DFT results

| Compound | Space group | Functional | Result |
|---|---|---|---|
| Ba5HfN4F2 | Amm2, No. 38 | r2SCAN meta-GGA | 11 component of the elastic stiffness tensor in Voigt notation 93.8 GPa; 12 component of the elastic stiffness tensor in Voigt notation 46.0 GPa; 13 component of the elastic stiffness tensor in Voigt notation 37.8 GPa; 22 component of the elastic stiffness tensor in Voigt notation 78.8 GPa; 23 component of the elastic stiffness tensor in Voigt notation 40.4 GPa; 33 component of the elastic stiffness tensor in Voigt notation 118 GPa |
| MgB7 | Imma | r2SCAN meta-GGA | m_h* along b 0.71 m₀; a-axis hole mass m_h,a 1.1 m₀; hole mass parallel to the c-axis 1.8 m₀ |
| Ca2Mg5Zn2Al | P4/mbm, No. 127 | r2SCAN meta-GGA | Zn quadrupolar coupling magnitude 10.1 MHz; highest NQR transition frequency for Zn 2.86 MHz; principal EFG component V_zz at the Al site -1.01 ×10²¹ V/m²; aluminum electric field gradient (EFG) asymmetry parameter 0.00; Al quadrupolar coupling magnitude 3.59 MHz; highest NQR transition frequency for Al 1.08 MHz |
| La2RhSi2 | C2/m | r2SCAN meta-GGA | shortest Rh–Si bond length 2.36 Å; shortest La–Si bond length 2.98 Å |
| C12H9InO6 | Pmc21, No. 26 | r²SCAN+rVV10 shifted to the HSE06 gap | photon energy hν at the 1 per micron onset of direct absorption 3.22 eV; theoretical optical absorption onset relative to E_g 0.02 eV; photon energy hν at the 10 per micron onset of direct absorption 3.99 eV; direct optical absorption coefficient α at λ = 589 nm 0.00 per μm; maximum theoretical PV efficiency for a 0.5-micrometer-thick absorber (direct absorption only) 2.6 % |
| KN5 | Pnma | r2SCAN meta-GGA | 44 component of the elastic stiffness tensor in Voigt notation 5.5 GPa; 55 component of the elastic stiffness tensor in Voigt notation 8.0 GPa; 66 component of the elastic stiffness tensor in Voigt notation 6.9 GPa |
| C5H5NICl | P-1, No. 2 | r2SCAN meta-GGA | r2SCAN band gap before spin-orbit correction 2.20 eV |
| YRhGa | Pnma, No. 62 | r2SCAN meta-GGA | n(Y 4d) per atom summed over filled states 2.0; occupied Y 4d band center relative to the Fermi level -2.43 eV; n(Rh 4d) per atom summed over filled states 8.4; occupied Rh 4d band center relative to the Fermi level -2.44 eV; n(Ga 4s) per atom summed over filled states 1.1; occupied Ga 4s band center relative to the Fermi level -6.77 eV |
| MgFe6Ge4 | R-3m, No. 166 | r2SCAN meta-GGA | average Bader volume of Mg 5.7 Å^3; average Bader volume of Fe 11.8 Å^3; average Bader volume of Ge 18.1 Å^3 |
| RbK5O2Cl2 | Amm2 | HSE06 hybrid DFT | theoretical energy gap 2.32 eV |
| TlMnAcBr6 | P-31c, No. 163 | r²SCAN + SOC | MAE per unit volume -0.018 MJ/m³; MAE -0.037 meV per magnetic atom |
| Sc4MgIr2Zn | R-3m, No. 166 | r2SCAN meta-GGA | K_0 117 GPa |
| VCrPd4 | P4/mmm, No. 123 | r2SCAN meta-GGA | average Bader volume of V 10.2 Å^3; average Bader volume of Cr 10.7 Å^3; average Bader volume of Pd 16.4 Å^3 |
| Ba2LaPt4Sn3 | P-4m2, No. 115 | r2SCAN meta-GGA | plasma energy 3.12 eV; RMS Fermi velocity 4.45 ×10⁵ m/s; λ × ρ_0 24.5 ×10⁻¹⁶ Ω m²; minimum plasma energy ħω_p 2.06 eV; highest plasma frequency ω_p in any direction 3.53 eV; ρλ product along the best axis 19.0 ×10⁻¹⁶ Ω m² |
| RbBiCo2Cl8 | R-3, No. 148 | r²SCAN+U+rVV10 | shortest Co–Cl bond length 2.20 Å; shortest Bi–Cl bond length 2.72 Å; shortest Rb–Cl bond length 3.59 Å |
| Sc6BiP2Te3 | C2/m, No. 12 | r2SCAN meta-GGA | density of electronic states at ε_F 0.34 per eV per atom |
| SrYIO6 | P-31c, No. 163 | r²SCAN shifted to the HSE06 gap | long-wavelength refractive index 1.77; optical dielectric constant 3.15; refractive index at a wavelength of 589 nm 1.80; optical birefringence (λ → ∞) 0.069; optical birefringence at 589 nm 0.073; Abbe number V_d 46 |
| AgCdMnCl6 | P-31c, No. 163 | r²SCAN+U | theoretical band gap of the insulating spin channel 3.74 eV |
| Pt7Ag6 | R-3m | r2SCAN meta-GGA | unscreened free-carrier plasma energy ħω_p 4.46 eV; unscreened plasma energy (minimum over polarisation directions) 2.41 eV; Q_LSP (−ε′/ε″) at 633 nm 0.48; opaque-surface solar absorptance α_sol 32 %; T_vis of a 10 nm film 26 %; hyperbolic bandwidth 0.00 eV |
| HgSnGeO5 | C2/c | r2SCAN meta-GGA | n(Ge 4s) per atom summed over filled states 0.5; occupied Ge 4s band center relative to the valence band maximum -7.15 eV; n(Ge 4p) per atom summed over filled states 1.0; occupied Ge 4p band center relative to the valence band maximum -3.98 eV; n(O 2p) per atom summed over filled states 5.1; occupied O 2p band center relative to the valence band maximum -2.39 eV |
| Mg2PtAu | P4/mmm, No. 123 | r2SCAN meta-GGA | Re(ε) at 633 nm -20; Im(ε) at 633 nm 15 |
| Y2IrPd3Ge4 | P4mm, No. 99 | r2SCAN meta-GGA | n(Y 4d) per atom summed over filled states 2.0; occupied Y 4d band center relative to the Fermi level -2.50 eV; n(Ir 5d) per atom summed over filled states 8.1; occupied Ir 5d band center relative to the Fermi level -3.24 eV; n(Pd 4d) per atom summed over filled states 9.2; occupied Pd 4d band center relative to the Fermi level -3.77 eV |
| LaRuRhGa2 | I-4m2, No. 119 | r2SCAN meta-GGA | lanthanum 5d density of states at the Fermi energy per eV per lanthanum atom 0.55; lanthanum 4f density of states at the Fermi energy per eV per lanthanum atom 0.040; ruthenium 4d density of states at the Fermi energy per eV per ruthenium atom 0.38; rhodium 4d density of states at the Fermi energy per eV per rhodium atom 0.13; gallium 4s density of states at the Fermi energy per eV per gallium atom 0.021; gallium 4p density of states at the Fermi energy per eV per gallium atom 0.21 |
| Rb2CoVS4 | Fddd, No. 70 | r²SCAN+rVV10 | shortest V–S bond length 2.18 Å; shortest Co–S bond length 2.24 Å; shortest Rb–S bond length 3.38 Å |
| Pb2HgO2(SO4) | P-1, No. 2 | r²SCAN+rVV10 | enthalpy of formation -1.35 eV atom⁻¹ |
| K2NpS4 | I4/mmm | r²SCAN+rVV10 | shortest Np–S bond length 2.43 Å; shortest K–S bond length 3.17 Å |
| Rb2LiCrO4 | Fddd | r²SCAN+U | n(Rb 4p) per atom summed over filled states 6.0; occupied Rb 4p band center relative to the valence band maximum -11.51 eV; n(Cr 3d) per atom summed over filled states 4.0; occupied Cr 3d band center relative to the valence band maximum -5.01 eV; n(O 2p) per atom summed over filled states 5.0; occupied O 2p band center relative to the valence band maximum -3.88 eV |
| Cs2NaAlBi2 | Ibam, No. 72 | r²SCAN shifted to the HSE06 gap + SOC | real part of the refractive index for E ∥ a at 589 nm 3.22; n (E ∥ b, λ = 589 nm) 3.12; refractive index at 589 nm for light polarized along c 3.56 |
| Cs2KCu2Br6 | C2/m, No. 12 | HSE06 hybrid DFT | theoretical energy gap for one spin direction 4.55 eV |
| Y2Ti4Cu3N3 | C2/c, No. 15 | r2SCAN meta-GGA | maximum ρλ over the transport axes 39.2 ×10⁻¹⁶ Ω m² |
| hexagonal Hg2NBr | - | r²SCAN+rVV10 | n(Hg 5d) per atom summed over filled states 9.8; occupied Hg 5d band center relative to the valence band maximum -6.09 eV; n(N 2p) per atom summed over filled states 4.5; occupied N 2p band center relative to the valence band maximum -3.87 eV; n(Br 4p) per atom summed over filled states 5.8; occupied Br 4p band center relative to the valence band maximum -0.93 eV |
| Sr2GaGeSe5 | Cmc21, No. 36 | r²SCAN+rVV10 | plasma energy 1.85 eV; RMS Fermi velocity 3.10 ×10⁵ m/s; λ × ρ_0 48.9 ×10⁻¹⁶ Ω m²; minimum plasma energy ħω_p 0.53 eV; highest plasma frequency ω_p in any direction 2.38 eV; ρλ product along the best axis 29.9 ×10⁻¹⁶ Ω m² |